When one triplet O2 molecule in amorphous Si$_{36}$F$_{8}$O$_{68}$ representing fluorosilicate glass (SiOF) with 7 at.% F (bottleneck aperture in one simulation box, ringed by 11 Si and 11 O atoms, centered 2.22 Å from the closest atom of the empty glass, 2.60 Å O-to-O closest contact) is calculated with transition-state theory on r2SCAN+rVV10 (remark: not checked against measurements; the glass is a bond-switching model; the search can miss sites where the gas takes an electron or reacts; uncertain by an order of magnitude or more; a real film may be far more permeable), the log₁₀ gas permeability in mol·m/(m²·s·Pa), that cell, dilute limit, 25 °C is -20.6, the log₁₀ gas permeability in mol·m/(m²·s·Pa), that cell, dilute limit, 200 °C is -18.5, the log₁₀ gas permeability in mol·m/(m²·s·Pa), that cell, dilute limit, 400 °C is -17.4 and the log₁₀ gas permeability in mol·m/(m²·s·Pa), that cell, dilute limit, 900 °C is -16.1.

We ran transition-state theory on r2SCAN+rVV10 on one HF molecule in borophosphosilicate glass (Si$_{28}$B$_{6}$P$_{4}$O$_{75}$, B:P:Si = 3:2:14) (bottleneck in one cell, ring of 5 Si + 1 B + 1 P + 7 O, center 2.23 Å from the closest atom of the pristine glass, closest contact d(H–O) = 1.66 Å) (remark: not checked against measurements; the glass is a bond-switching model; for the intact gas, which may also react with the glass; uncertain by an order of magnitude or more; a real film may be far more permeable) and found that its log₁₀ gas permeability in mol·m/(m²·s·Pa), that cell, dilute limit, 200 °C is -14.0, its log₁₀ gas permeability in mol·m/(m²·s·Pa), that cell, dilute limit, 400 °C is -14.3 and its log₁₀ gas permeability in mol·m/(m²·s·Pa), that cell, dilute limit, 900 °C is -14.5.

We ran transition-state theory on rev-vdW-DF2 on r2SCAN+rVV10 geometries on one Kr atom in compacted SiO$_{2}$ glass (remark: not checked against measurements; the glass is a bond-switching model; uncertain by an order of magnitude or more; a real film may be far more permeable) and found that its median log10 gas permeability over 5 cells (mol·m⁻¹·s⁻¹·Pa⁻¹, dilute limit, 25 °C) is -66.0, its median log10 gas permeability over 5 cells (mol·m⁻¹·s⁻¹·Pa⁻¹, dilute limit, 200 °C) is -47.0, its median log10 gas permeability over 5 cells (mol·m⁻¹·s⁻¹·Pa⁻¹, dilute limit, 400 °C) is -37.4 and its median log10 gas permeability over 5 cells (mol·m⁻¹·s⁻¹·Pa⁻¹, dilute limit, 900 °C) is -27.6.

We ran transition-state theory on r2SCAN+rVV10 on one triplet O2 molecule in a-SiO$_{2}$ with OH:Si = 1:6 (Si$_{36}$O$_{75}$H$_{6}$ cell) (bottleneck aperture in one simulation box, ringed by 11 Si and 11 O atoms, centered 1.69 Å from the closest atom of the empty glass, 2.45 Å O-to-O closest contact) (remark: not checked against measurements; the glass is a bond-switching model; the search can miss sites where the gas takes an electron or reacts; uncertain by an order of magnitude or more; a real film may be far more permeable) and found that its log₁₀ gas permeability in mol·m/(m²·s·Pa), that cell, dilute limit, 25 °C is -29.4, its log₁₀ gas permeability in mol·m/(m²·s·Pa), that cell, dilute limit, 200 °C is -24.2 and its log₁₀ gas permeability in mol·m/(m²·s·Pa), that cell, dilute limit, 400 °C is -21.5.